Crystal	System	Theory	Result
isolated neutral P–Rb atom pair	for the lowest-energy unrestricted determinant found	scalar-relativistic r²SCAN	⟨S**2⟩ at r = 1.1 Å 0.00; ⟨S**2⟩ at r = 1.2 Å 0.00; ⟨S**2⟩ at r = 1.3 Å 0.00; ⟨S**2⟩ at r = 1.4 Å 0.00; ⟨S**2⟩ at r = 1.5 Å 0.00; ⟨S**2⟩ at r = 1.6 Å 0.00
isolated neutral C–Re atom pair	for the lowest-energy unrestricted determinant found	scalar-relativistic r²SCAN	⟨S**2⟩ at r = 1.1 Å 3.76; ⟨S**2⟩ at r = 1.2 Å 3.76; ⟨S**2⟩ at r = 1.3 Å 3.77; ⟨S**2⟩ at r = 1.4 Å 3.78; ⟨S**2⟩ at r = 1.5 Å 3.79
isolated neutral F–Mo atom pair	for the lowest-energy unrestricted determinant found	scalar-relativistic r²SCAN	⟨S**2⟩ at r = 1.1 Å 0.76; ⟨S**2⟩ at r = 1.2 Å 0.76; ⟨S**2⟩ at r = 1.3 Å 0.77; ⟨S**2⟩ at r = 1.4 Å 8.75; ⟨S**2⟩ at r = 1.5 Å 8.75; ⟨S**2⟩ at r = 1.6 Å 8.76
isolated neutral Ge–Ag atom pair	for the lowest-energy unrestricted determinant found	scalar-relativistic r²SCAN	⟨S**2⟩ at r = 1.3 Å 3.76; ⟨S**2⟩ at r = 1.4 Å 3.76; ⟨S**2⟩ at r = 1.5 Å 3.76; ⟨S**2⟩ at r = 1.6 Å 0.76; ⟨S**2⟩ at r = 1.8 Å 0.76; ⟨S**2⟩ at r = 2 Å 0.76
isolated neutral Mg–Lu atom pair	for the lowest-energy unrestricted determinant found	scalar-relativistic r²SCAN	⟨S**2⟩ at r = 1.2 Å 3.80; ⟨S**2⟩ at r = 1.3 Å 3.82; ⟨S**2⟩ at r = 1.4 Å 3.78; ⟨S**2⟩ at r = 1.5 Å 3.78; ⟨S**2⟩ at r = 1.6 Å 3.79; ⟨S**2⟩ at r = 1.8 Å 3.78
isolated neutral Be–Si atom pair	for the lowest-energy unrestricted determinant found	scalar-relativistic r²SCAN	⟨S**2⟩ at r = 0.25 Å 0.00; ⟨S**2⟩ at r = 0.3 Å 2.01; ⟨S**2⟩ at r = 0.35 Å 2.01; ⟨S**2⟩ at r = 0.4 Å 2.01; ⟨S**2⟩ at r = 0.45 Å 2.01; ⟨S**2⟩ at r = 0.5 Å 2.01
isolated neutral Li–In atom pair	for the lowest-energy unrestricted determinant found	scalar-relativistic r²SCAN	⟨S**2⟩ at r = 0.1 Å 2.01; ⟨S**2⟩ at r = 0.125 Å 2.01; ⟨S**2⟩ at r = 0.15 Å 2.01; ⟨S**2⟩ at r = 0.2 Å 2.01; ⟨S**2⟩ at r = 0.25 Å 2.02; ⟨S**2⟩ at r = 0.3 Å 2.02
isolated neutral Co–Pt atom pair	for the lowest-energy unrestricted determinant found	scalar-relativistic r²SCAN	⟨S**2⟩ at r = 1.4 Å 3.76; ⟨S**2⟩ at r = 1.5 Å 3.77; ⟨S**2⟩ at r = 1.6 Å 3.77; ⟨S**2⟩ at r = 1.8 Å 3.78; ⟨S**2⟩ at r = 2 Å 3.79
isolated neutral Pd–Ag atom pair	for the lowest-energy unrestricted determinant found	scalar-relativistic r²SCAN	⟨S**2⟩ at r = 2.4 Å 0.75
isolated neutral Na–Co atom pair	for the lowest-energy unrestricted determinant found	scalar-relativistic r²SCAN	⟨S**2⟩ at r = 0.15 Å 0.00; ⟨S**2⟩ at r = 0.2 Å 0.00; ⟨S**2⟩ at r = 0.25 Å 0.00; ⟨S**2⟩ at r = 0.3 Å 0.53; ⟨S**2⟩ at r = 0.35 Å 0.00; ⟨S**2⟩ at r = 0.4 Å 0.00
isolated neutral Ne–Tc atom pair	for the lowest-energy unrestricted determinant found	scalar-relativistic r²SCAN	⟨S**2⟩ at r = 0.2 Å 3.75; ⟨S**2⟩ at r = 0.25 Å 3.75; ⟨S**2⟩ at r = 0.3 Å 3.75; ⟨S**2⟩ at r = 0.35 Å 3.75; ⟨S**2⟩ at r = 0.4 Å 3.76; ⟨S**2⟩ at r = 0.45 Å 3.76
isolated neutral H–Bi atom pair	for the lowest-energy unrestricted determinant found	scalar-relativistic r²SCAN	⟨S**2⟩ at r = 0.3 Å 2.01; ⟨S**2⟩ at r = 0.35 Å 2.01; ⟨S**2⟩ at r = 0.4 Å 2.01; ⟨S**2⟩ at r = 0.45 Å 2.01; ⟨S**2⟩ at r = 0.5 Å 2.01; ⟨S**2⟩ at r = 0.6 Å 2.01
isolated neutral Be–Hf atom pair	for the lowest-energy unrestricted determinant found	scalar-relativistic r²SCAN	⟨S**2⟩ at r = 1.6 Å 0.00; ⟨S**2⟩ at r = 1.8 Å 6.01; ⟨S**2⟩ at r = 2 Å 2.87; ⟨S**2⟩ at r = 2.2 Å 2.77
isolated neutral Mg–V atom pair	for the lowest-energy unrestricted determinant found	scalar-relativistic r²SCAN	⟨S**2⟩ at r = 0.45 Å 0.76; ⟨S**2⟩ at r = 0.5 Å 0.76; ⟨S**2⟩ at r = 0.6 Å 0.76; ⟨S**2⟩ at r = 0.7 Å 0.76; ⟨S**2⟩ at r = 0.8 Å 0.76; ⟨S**2⟩ at r = 0.9 Å 3.80
isolated neutral Nb–Cs atom pair	for the lowest-energy unrestricted determinant found	scalar-relativistic r²SCAN	⟨S**2⟩ at r = 0.8 Å 2.01; ⟨S**2⟩ at r = 0.9 Å 2.01; ⟨S**2⟩ at r = 1 Å 2.01; ⟨S**2⟩ at r = 1.1 Å 2.01; ⟨S**2⟩ at r = 1.2 Å 2.02; ⟨S**2⟩ at r = 1.3 Å 6.01
an isolated pair of neutral C and Hf atoms	lowest electronic state found, spin-unrestricted	scalar-relativistic r²SCAN	⟨S**2⟩ at r = 1.1 Å 2.00; ⟨S**2⟩ at r = 1.2 Å 0.68; ⟨S**2⟩ at r = 1.3 Å 2.01; ⟨S**2⟩ at r = 1.4 Å 2.01; ⟨S**2⟩ at r = 1.5 Å 2.01; ⟨S**2⟩ at r = 1.6 Å 2.01